crystal  system  theory  remark  minimum bond distance r_min(N–Ti) [Å]  max. N-Ti bond distance [Å]
TiN(111), with a full layer of O in the places of the next N  surface N atom (bonded to 6 Ti; 2.2 Å below the surface's top heavy atom; one of 12 alike)  r²SCAN+rVV10  an idealized termination  2.12  2.13